Calculated properties

Within r2SCAN+rVV10, CdS [R3m] is found to have a ΔE_f of -0.79 eV per atom. When CdS (ZnS type) is measured, the formation enthalpy is -162 kJ/mol, or -0.84 eV/atom.
Within r2SCAN+rVV10, IrAg₂NaCl₈ [P2/m, No. 10] is found to have a ΔE_f of -0.90 eV per atom.
Within r2SCAN+U, TaNpRbO₆ [Imma, No. 74] is found to have a ΔE_f of -2.94 eV per atom.
CoSc₃ [Pnma, No. 62] was studied in r2SCAN, where its ΔE_f equals -0.12 eV per atom.
CaBaF₅ [Pmmm, No. 47] was studied in r2SCAN, where its ΔE_f equals -3.56 eV per atom.
MnPtZn [P-62m] was studied in r2SCAN, where its ΔE_f equals -0.55 eV per atom.
Within r2SCAN+rVV10, Cs4PbGe3Cl12 [Im-3m] is found to have a ΔE_f of -1.63 eV per atom.
Zr3Co2Si7 [P2/m] was studied in r2SCAN, where its ΔE_f equals -0.60 eV per atom.